At the r²SCAN level, a (111)-oriented Ca2 Pd2 Si1 surface [Fdd2] (terminated by CaPd over Ca and, on the other side, terminated by Ca over Si) shows a mean surface energy of 0.97 J/m² and a mean tensile surface stress averaged over directions of 1.3 N/m.
At the r2SCAN+rVV10 level, a (11-1)-oriented As1 S2 surface [P21] (terminated by S over AsS and, on the other side, terminated by S over AsS and 2 S) shows a mean surface energy of 0.22 J/m² and a mean tensile surface stress averaged over directions of 0.0 N/m.
According to r²SCAN, a (10-11)-oriented Al8 Ge3 Sr14 surface [R-3] (terminated by Sr2Al (out of Sr3Al2) over Al and, on the other side, terminated by SrAl (out of Sr3Al2) over Al) has a mean surface energy of 0.74 J/m² and a mean tensile surface stress averaged over directions of -0.1 N/m.
At the r²SCAN level, a (100)-oriented Al16 Ru7 Ti6 surface [Fm-3m] (terminated by Ti4Ru3 over 4 Al and, on the other side, terminated by 4 Al over 4 Al and Ti) shows a mean surface energy of 2.08 J/m² and a mean tensile surface stress averaged over directions of 1.7 N/m.
According to r2SCAN+rVV10, the (110) surface of La4PSe3 [Cmmm] (ending in 2 Se over 2 La and, on the other side, ending in 2 La over PSe) has a mean surface energy of 1.45 J/m² and a mean tensile surface stress averaged over directions of -0.2 N/m.
At the r2SCAN+rVV10 level, a (0001)-oriented Ba2 Bi2 O1 Zn2 surface [P63/mmc] (terminated by BaO over Zn and, on the other side, terminated by Zn over Bi) shows a mean surface energy of 0.68 J/m² and a mean tensile surface stress averaged over directions of 1.0 N/m.
At the r²SCAN level, the (0001) surface of CaLa2C [P-3m1] (ending in Ca over La and, on the other side, ending in La over C) shows a mean surface energy of 0.50 J/m² and a mean tensile surface stress averaged over directions of 0.4 N/m.
According to r2SCAN+rVV10, a (100)-oriented Ag3 Se4 Ti1 surface [P-43m] (terminated by Ag over 2 Se and, on the other side, terminated by 2 Se over Ag2Ti) has a mean surface energy of 0.42 J/m² and a mean tensile surface stress averaged over directions of 0.1 N/m.
At the r²SCAN level, the (0001) surface plane of Cr2N (dichromium nitride) [P-31m] (terminated by N over 2 Cr and, on the other side, terminated by 2 Cr over Cr) shows a mean surface energy of 2.21 J/m² and a mean tensile surface stress averaged over directions of -1.1 N/m.
At the r²SCAN level, the (100) surface of FePt2Zn [P4/mmm] (ending in FeZn over 2 Pt and, on the other side, ending in 2 Pt over FeZn) shows a mean surface energy of 2.06 J/m² and a mean tensile surface stress averaged over directions of 1.2 N/m.
According to r²SCAN, a (001)-oriented As1 Be1 Ge1 P1 surface [Cc] (terminated by half a layer of AsP over BeGe) has a mean surface energy of 1.15 J/m², an empty surface states below conduction bottom of 0.46 eV and a mean tensile surface stress averaged over directions of 1.0 N/m.
At the r²SCAN level, a (110)-oriented B2 Ge1 Mg2 Rh5 surface [P4/mbm] (terminated by Mg (out of MgRh2) over 2 Rh and, on the other side, terminated by B over 2 Rh (out of MgRh2) and 2 Ge) shows a mean surface energy of 2.05 J/m² and a mean tensile surface stress averaged over directions of 1.9 N/m.